DFT results

Crystal; System; Theory; Remark; Result
amorphous InGaZnO4; "O atom (bonded to 2 In, 1 Ga and 1 Zn; 3.27 Å from the defect) at an O vacancy (charge +2; the missing O was bonded to 2 Ga and 1 Zn; nearest metals Ga at 2.3 Å, Zn at 2.4 Å, Ga at 2.4 Å, Ga at 3.1 Å and In at 3.5 Å)"; r2SCAN; "not checked against measurements; a learned potential made the glass; without the cell's charged background, about 0.2 eV higher per unit of positive charge; with the core hole its sign may differ"; "initial-state O 1s binding-energy shift (relative to its element's mean in the defect-free film) 0.54 eV; initial-state O 1s binding-energy shift (relative to the same atom without the defect) 0.17 eV"
cyclo-C(CC)CCHCCHCH adsorption structure on Ru(10-11); -; rev-vdW-DF2; -; "net Bader charge on the adsorbate -1.44 e; work function change on adsorption (one adsorbate per 0.93 nm²) -0.46 eV; highest harmonic wavenumber of the adsorbate 3072 cm-1"
Si dangling bond (backed by three N) with P in place of the Si near the interface of Si3N4 on the polar faces of GaN; amorphous Si₃N₄ on GaN(000-1) (N face), interface no. 2, 1.0 Å from the interface into the Si₃N₄; HSE06; "one site in one model; this method missed its lab check"; isotropic P-31 hyperfine coupling of the atom with the most spin (charge state -1) 103.0 MHz
amorphous oxide of Ga and Zn in the atomic ratio 1:5; O atom (bonded to 4 Zn at 2.00 to 2.07 Å), melt-quench model no. 1, without defects; r2SCAN; "such values missed their lab check; a learned potential made the glass"; "quadrupole coupling C_Q of ¹⁷O -3.89 MHz; field-gradient asymmetry η 0.41"
surface reaction C5H5* + O* → cyclo[CCHCHCHCH]* + OH* over Rh(211); -; harmonic transition-state theory on rev-vdW-DF2; this method missed its lab check on barriers; "log10 of the forward rate constant in s⁻¹ (200 °C, per site at unit coverages) 1.2; log10 of the forward rate constant in s⁻¹ (300 °C, per site at unit coverages) 3.2; log10 of the forward rate constant in s⁻¹ (400 °C, per site at unit coverages) 4.7; log10 of the backward rate constant in s⁻¹ (300 °C, per site at unit coverages) 2.6"
bare TiN(100); "reaction [C5H7O2]* + Mo(MeCp)(CO)2(NO) → [C5H7O2]Mo(MeCp)(CO)(NO)* + CO (Mo(MeCp)(CO)2(NO) = dicarbonyl(methylcyclopentadienyl)(nitrosyl)molybdenum) at a full inhibitor layer of acetylacetone (enol) (bound by Hacac → C5H7O2* + ½ H2; 3.4 per nm²), 1.78 nm² cell, gas at 10 Pa"; transition-state theory on r2SCAN+rVV10; "not checked against measurements; from a constrained structure, not a true saddle; its electronic state is in doubt; the final products' energy is unknown; with estimated vibrations"; "log10 of the net rate per site in s⁻¹, ignoring competing reactions (150 °C) -42.1; log10 of the net rate per site in s⁻¹, ignoring competing reactions (250 °C) -34.7; log10 of the net rate per site in s⁻¹, ignoring competing reactions (350 °C) -29.7"
aqueous-phase displacement of H₂O from the [Fe(H₂O)₆]²⁺ ion by F⁻ to form [FeF(H₂O)₅]⁺; -; r2SCAN-D4/SMD//B3LYP-D4 with 12 explicit outer waters; "the same calculation in ωB97M-V/SMD missed its lab check; the method's mean absolute error on like measurements is 1.9 log units"; log10 of the binding constant at 25 °C 4.5
formation of Al(CH₃CH(CH₂)CH₃)2* and I* from Al(CH₃CH(CH₂)CH₃)2I* on the Al₃Ti(110) slab terminated by Al atoms; -; optB88-vdW//rev-vdW-DF2; this method puts whole depositions too far uphill; reaction energy (each species adsorbed separately) -0.18 eV
N_O defect in a-In-Zn-O (In/Zn = 2/1); E_F = E_C, with ½N₂ and ½O₂ as reference states; HSE06; "a learned potential made the glass; not checked against measurements, and a related check on crystals missed"; "standard deviation over sites of the formation energy (charge +1) 0.47 eV; standard deviation over sites of the formation energy (charge -1) 0.36 eV"
fifth transition state in the aqueous cleavage of the Si-N bond of SiF3-NHSiH3 (a cluster model of silicon nitride) by water (helped by H2PO4⁻); "3 further explicit waters, etchant at 1 mol/L, associative path; at this point: Si-O breaks"; B3LYP-D4/C-PCM; -; "Si-N distance (bond to the leaving group) 1.873 Å; magnitude of the imaginary frequency 46 cm-1"
m-ZrO₂; Au_Zr, ground-state configuration in each charge state; r2SCAN; not checked against measurements; "transition level above valence band (+1/-1) 0.82 eV; pressure coefficient of the transition level's height above the valence band (+1/-1) 9 meV/GPa; pressure coefficient of the transition level's depth below the conduction band (+1/-1) -8 meV/GPa"
an extra Ru atom in amorphous La2O3; charge -1, Fermi level at mid-gap, mean over cells' lowest sites; HSE06 on r2SCAN geometries; "not checked against measurements; a learned potential made the glass; charge or spin leaves the guest in some cells; the glass settled further in some cells; this method may prefer other sites"; solution energy (against a free Ru atom) -1.74 eV